Computed values

| Compound | Space group | System | Theory | Remark | Isotropic ⁷³Ge hyperfine constant [MHz] | Anisotropic ⁷³Ge hyperfine coupling constant b (A∥ = a + 2b) [MHz] |
|---|---|---|---|---|---|---|
| diamond-cubic Ge | Fd-3m | Mn on Ge's site, at the measured lattice, charge -1, spin 2, about Cs symmetry, nucleus: Ge with 4 Ge at 2.43 to 2.46 Å, 4.01 Å from the atom with the most spin, mean of 2 alike | DD-PBE0 on HSE06 geometries | the isotropic part lacks core polarization | -5.01 | -0.15 |